Simulation summary

Crystal  System  Theory  Remark  Quadrupole coupling C_Q of ¹⁷O [MHz]
amorphous InGaZnO4 of low density (5.53 g/cm³)  O atom (bonded to 2 Ga and 1 Zn; 2.88 Å from the defect) at an O vacancy (charge 0; the missing O was bonded to 3 In and 1 Ga; nearest metals In at 2.2 Å, Ga at 2.2 Å, In at 2.4 Å, In at 2.8 Å and In at 3.0 Å)  HSE06 on r²SCAN geometries  such values missed their lab check; a learned potential made the glass  4.94